{"compound": "S6YYb3", "space_group": "P21/m, monoclinic", "method": "r2SCAN meta-GGA", "formation energy per atom [eV/atom]": -2.11}
{"compound": "MgSb2Sn2", "space_group": "Cmc21, orthorhombic", "method": "r²SCAN+rVV10", "formation energy per atom [eV/atom]": -0.03}
{"compound": "Co17Ni12", "space_group": "I-43m", "method": "r2SCAN meta-GGA", "formation energy per atom [eV/atom]": 0.08}
{"compound": "C8H12IN3", "space_group": "P-1, triclinic", "method": "r²SCAN+rVV10", "formation energy per atom [eV/atom]": -0.08}
{"compound": "Ca2Ir4Ge3Si", "space_group": "P-4m2", "method": "r2SCAN meta-GGA", "formation energy per atom [eV/atom]": -0.75}
{"compound": "Mg3In2Ga2", "space_group": "C2/m", "method": "r2SCAN meta-GGA", "formation energy per atom [eV/atom]": -0.05}
{"compound": "BaB4Se7", "space_group": "Pmn21", "method": "r2SCAN meta-GGA", "formation energy per atom [eV/atom]": -0.57}
{"compound": "PSe3Y4", "space_group": "Cmmm, orthorhombic", "method": "r2SCAN meta-GGA", "formation energy per atom [eV/atom]": -2.05}
{"compound": "YRhPt2Si2", "space_group": "P-3m1", "method": "r2SCAN meta-GGA", "formation energy per atom [eV/atom]": -1.08}
{"compound": "Y2Ni2Ge3", "space_group": "Cmcm", "method": "r2SCAN meta-GGA", "formation energy per atom [eV/atom]": -0.76}
{"compound": "Al2MgPt5", "space_group": "I4/mmm, tetragonal", "method": "r2SCAN meta-GGA", "formation energy per atom [eV/atom]": -0.92}
{"compound": "Sr2Rh4GeBi3", "space_group": "P-4m2", "method": "r2SCAN meta-GGA", "formation energy per atom [eV/atom]": -0.50}
{"compound": "Tl3PaF7", "space_group": "Cm", "method": "r2SCAN meta-GGA", "formation energy per atom [eV/atom]": -2.94}
{"compound": "C7H2N4O4", "space_group": "P21/c, monoclinic", "method": "r²SCAN+rVV10", "formation energy per atom [eV/atom]": 0.12}
{"compound": "InLa2Zn", "space_group": "Pmm2, orthorhombic", "method": "r2SCAN meta-GGA", "formation energy per atom [eV/atom]": -0.47}
{"compound": "orthorhombic O2W", "experimental value": "O2W (P21/c): formation enthalpy = -587 kJ/mol", "method": "r²SCAN+U", "formation energy per atom [eV/atom]": -1.92}